InGa<sub>2</sub>P<sub>2</sub>As (P3m1) by PET-OMAD-S (machine-learned potential) → formation energy -0.3 eV/atom